First-principles data

wurtzite cadmium selenide | PBE+D3 (remark: without LO-TO splitting) | top optical phonon: 191 cm-1
GaAlP₂ in #156 | DFT (LDA) | elastic Debye temperature: 480.2 K
manganese selenide in #194 | DFT-PBE (remark: not the ground state) | density: 5.846 g/cm³ | mean distance to the nearest neighbour: 2.671 Å | lattice constant a: 3.852 Å | lattice constant c: 5.919 Å | mean distance from the Se site to its 6 nearest neighbours: 2.671 Å; vs observed: a = 3.87, c = 6.3 Å (NiAs type, powder, 4.2 K, neutron diffraction); MnSe (Fm-3m): density 5.55 g/cm³ (288 K)
InGa2PAs2 in Imm2 | DFT-r2SCAN | longitudinal speed of sound in a polycrystal: 5.018 km/s | transverse speed of sound in a polycrystal: 2.895 km/s | elastic Debye temperature: 333.4 K